With r2SCAN, we obtain for YZrAs2 in P4/mmm an ε′(633 nm) of 5.3 and an imaginary permittivity ε″ at 633 nm of 8.3. Calculations on monoclinic MgNb₃O₈ in Cm with r2SCAN yield an electron effective mass along the b axis of 1.1 m₀ and an electron mass parallel to the a-axis of 4.4 m₀.